{"compound": "MoSnIn2O8", "space_group": "No. 65", "method": "r²SCAN", "lattice constant a [Å]": 6.687, "lattice constant b [Å]": 6.942, "lattice constant c [Å]": 6.397, "density [g/cm³]": 6.401, "mean distance to the nearest neighbour [Å]": 1.969, "shortest distance between two atoms [Å]": 1.911}
{"compound": "half-Heusler PtTiGe", "system": "Mo atom occupying a Pt lattice site, site fraction 1/8", "method": "r²SCAN", "lattice constant a [Å]": 5.969, "mean distance from the doped site to its 8 nearest neighbours [Å]": 2.583, "change in volume per atom [%]": 1.124}
{"compound": "ZrHf3C2N2", "space_group": "No. 12", "method": "r²SCAN", "lattice constant a [Å]": 10.79, "lattice constant b [Å]": 3.255, "lattice constant c [Å]": 5.638, "density [g/cm³]": 11.56, "mean distance to the nearest neighbour [Å]": 2.277, "β of the conventional cell [°]": 100.1}
{"compound": "PbY2Te4", "space_group": "No. 12", "method": "PBEsol", "lattice constant a [Å]": 16.59, "lattice constant b [Å]": 4.352, "lattice constant c [Å]": 7.522, "density [g/cm³]": 6.050, "mean distance to the nearest neighbour [Å]": 3.048, "β of the conventional cell [°]": 115.2}
{"compound": "delta-SnAu", "space_group": "No. 194", "system": "Ag atom occupying an Au lattice site, Ag doping level: 12.5%", "method": "r²SCAN", "lattice constant a [Å]": 4.360, "lattice constant c [Å]": 5.604, "mean distance from the doped site to its 8 nearest neighbours [Å]": 2.874, "change in volume per atom [%]": 0.093}
{"compound": "InAuHf", "space_group": "No. 139", "method": "r²SCAN", "lattice constant a [Å]": 3.404, "lattice constant c [Å]": 22.55}
{"compound": "Cu5Au3", "space_group": "No. 65", "method": "r²SCAN", "lattice constant a [Å]": 7.483, "lattice constant b [Å]": 7.700, "lattice constant c [Å]": 3.840}
{"compound": "AgAuRhY", "space_group": "No. 47", "method": "r²SCAN", "lattice constant a [Å]": 4.006, "lattice constant b [Å]": 4.103, "lattice constant c [Å]": 4.416}
{"compound": "K2Pb2AsSb", "space_group": "P3m1", "system": "Ge substituting for Sb, 1 in 4", "method": "r²SCAN", "lattice constant a [Å]": 4.412, "lattice constant c [Å]": 12.53, "mean distance from the doped site to its 3 nearest neighbours [Å]": 2.813, "change in volume per atom [%]": -1.769}
{"compound": "Cu2SrAsSb", "space_group": "No. 129", "method": "r²SCAN", "lattice constant a [Å]": 4.457, "lattice constant c [Å]": 10.34, "density [g/cm³]": 6.651, "mean distance to the nearest neighbour [Å]": 2.717, "shortest distance between two atoms [Å]": 2.500}
{"compound": "FeSi2", "space_group": "P4/mmm", "method": "PBEsol", "lattice constant a [Å]": 2.678, "lattice constant c [Å]": 5.110, "lab value": "a = 2.7, c = 5.11 Å (tetragonal)"}
{"compound": "FeGe2", "space_group": "I4/mcm", "system": "Al substituting for Fe, 1 in 8", "method": "r²SCAN", "lattice constant a [Å]": 5.971, "lattice constant c [Å]": 4.945, "mean distance from the doped site to its 10 nearest neighbours [Å]": 2.637, "change in volume per atom [%]": 2.376}
{"compound": "alpha-ThCl4", "method": "HSE06", "lattice constant a [Å]": 6.563, "lattice constant c [Å]": 12.88, "density [g/cm³]": 4.475, "mean distance to the nearest neighbour [Å]": 2.773, "shortest distance between two atoms [Å]": 2.773, "lab value": "a = 6.408, c = 12.924 Å (α (tetragonal)), density = 4.64 g/cm³ (tetragonal)"}
{"compound": "SnGa2In", "space_group": "No. 129", "method": "PBEsol", "lattice constant a [Å]": 4.915, "lattice constant c [Å]": 7.393, "density [g/cm³]": 6.936, "mean distance to the nearest neighbour [Å]": 3.009, "shortest distance between two atoms [Å]": 2.939}
{"compound": "Bi4As2S3", "space_group": "P-3m1", "method": "r2SCAN+D3(BJ)", "lattice constant a [Å]": 4.104, "lattice constant c [Å]": 16.23}
{"compound": "VAg3Te4", "space_group": "No. 215", "system": "Bi atom occupying a Te lattice site, Bi doping level: 12.5%", "method": "r²SCAN", "lattice constant a [Å]": 6.407, "mean distance from the doped site to its 4 nearest neighbours [Å]": 2.775, "change in volume per atom [%]": -0.097}